The (11-20) surface of HfZr3 (space group P-6m2, hexagonal) (4.8 Å thick layer) was studied in SevenNet-0 (machine-learned potential), where its surface energy equals 1.5 J/m2.
Within PET-OMat-S (machine-learned potential), the (001) surface of Ni2Cu3 (space group C2/m) (7.9 Å film) is found to have a surface energy of 2.4 J/m2.
Within MACE-MPA-0+D3(BJ) (machine-learned potential), the (1 0 0) surface of lithium metagermanate (space group Cmc21, orthorhombic) (14.4 Å thick layer) is found to have a surface energy of 0.9 J/m2.
Within r2SCAN, the (0 1 0) surface of zinc silicate (space group Pbam, orthorhombic) (9.4 Å thick layer) is found to have a surface energy of 1.1 J/m2.
The (1 1 0) surface of niobium metal (9.4 Å thick layer) was studied in MACE-MPA-0 (machine-learned potential), where its surface energy equals 2.0 J/m2. Measurements on Nb (Im-3m) find a mean surface energy of 2.1 J/m² (high temperature, printed temperature unit doubtful).
The (1 0 0) surface of hafnium orthosilicate (space group P-421m, tetragonal) (4.5 Å thick layer) was studied in PBEsol, where its surface energy equals 0.4 J/m2.
The (1 1 0) surface of beta-cupric pyrophosphate (5.2 Å thick layer) was studied in PBE, where its surface energy equals 0.3 J/m2.
Within optB88-vdW, the (1 0 0) surface of Ag2CoSn (space group P4/nmm, tetragonal) (6.1 Å thick layer) (remark: doubtful: it includes the strain energy of another functional's geometry) is found to have a surface energy of 1.2 J/m2.
The (0001) surface of phenacite-type germanium(IV) nitride (4.6 Å thick layer) was studied in PET-OMAD-S+D3(BJ) (machine-learned potential), where its surface energy equals 2.5 J/m2.
Within PBE, the (10-10) surface of AuAg (space group R-3m, rhombohedral) (4.2 Å thick layer) is found to have a surface energy of 0.8 J/m2.
Within PBE, the (11-20) surface of CuInPI (space group R3m) (6.2 Å film) (remark: doubtful: it includes the strain energy of another functional's geometry) is found to have a surface energy of 0.3 J/m2.
The (0 0 1) surface of orthorhombic nickel monosilicide (space group Pnma, orthorhombic) (11.0 Å thick layer) was studied in PBEsol, where its surface energy equals 2.1 J/m2.
The (001) surface of W2MoSi6 (space group C222) (13.3 Å film) was studied in PET-OMat-S (machine-learned potential), where its surface energy equals 1.6 J/m2.
The (1 1 0) surface of half-Heusler TaFeSb (6.3 Å thick layer) was studied in r2SCAN (remark: doubtful), where its surface energy equals 2.2 J/m2.
Within PBEsol, the (001) surface of ZrOS (space group P213) (5.7 Å film) is found to have a surface energy of 1.3 J/m2.
The (0 0 1) surface of VW2 (space group Fmmm, orthorhombic) (19.5 Å thick layer) was studied in PET-OMAD-S (machine-learned potential), where its surface energy equals 3.3 J/m2.
The (11-20) surface of SnGeSe2 (space group R3m, rhombohedral) (4.1 Å thick layer) was studied in SevenNet-l3i5 (machine-learned potential), where its surface energy equals 0.1 J/m2.
The (001) surface of Li9Bi2Sb (space group Immm) (21.0 Å film) was studied in r2SCAN, where its surface energy equals 0.6 J/m2.
The (0 1 0) surface of Ge2BiSbTe5 (space group Cm, monoclinic) (9.1 Å thick layer) was studied in LAK (remark: doubtful: it includes the strain energy of another functional's geometry), where its surface energy equals 0.2 J/m2.
Within AM05, the (1 1 0) surface of NbRu2Al (space group P4/mmm, tetragonal) (4.4 Å thick layer) (remark: doubtful: it includes the strain energy of another functional's geometry) is found to have a surface energy of 2.5 J/m2.
The (10-10) surface of indium(III) nitride (9.2 Å thick layer) was studied in PET-OMat-S (machine-learned potential), where its surface energy equals 1.2 J/m2.
Within PBEsol, the (1 1 0) surface of RuRh2CoAl4 (space group P4mm, tetragonal) (4.2 Å thick layer) is found to have a surface energy of 2.5 J/m2.
The (0 1 0) surface of cotunnite-type barium hydride (6.2 Å thick layer) was studied in PET-MAD-S 1.6 (machine-learned potential), where its surface energy equals 0.5 J/m2.
The (100) surface of Ga3Al2As5 (space group Imm2) (4.1 Å film) was studied in PET-MAD-S 1.6 (machine-learned potential), where its surface energy equals 0.6 J/m2.
The (1 0 0) surface of palladium tetrafluoride (space group I41md, tetragonal) (13.2 Å thick layer) was studied in PET-OMAD-S (machine-learned potential), where its surface energy equals 0.6 J/m2.
Within PET-OMat-S (machine-learned potential), the (11-20) surface of PdNi (space group P-6m2, hexagonal) (6.8 Å thick layer) is found to have a surface energy of 1.6 J/m2.
Within r2SCAN, the (0 0 1) surface of bismuth disulfide (space group C2/m, monoclinic) (4.4 Å thick layer) is found to have a surface energy of 0.1 J/m2.
Within LDA, the (1 1 0) surface of B2 AlRu (space group Pm-3m, cubic) (8.4 Å thick layer) is found to have a surface energy of 2.6 J/m2.
The (0 0 1) surface of AuGa (space group Pnma, orthorhombic) (9.5 Å thick layer) was studied in PBEsol, where its surface energy equals 1.1 J/m2.
Within MACE-MPA-0+D3(BJ) (machine-learned potential), the (0 1 0) surface of YSc2N3 (space group Immm, orthorhombic) (6.9 Å thick layer) is found to have a surface energy of 1.7 J/m2.
Within Tersoff (force field), the (0 0 1) surface of beta-beryllia (4.0 Å thick layer) is found to have a surface energy of 1.6 J/m2.
The (1 1 0) surface of B3 beryllium telluride (7.9 Å thick layer) was studied in LDA (remark: doubtful: it includes the strain energy of another functional's geometry), where its surface energy equals 0.7 J/m2.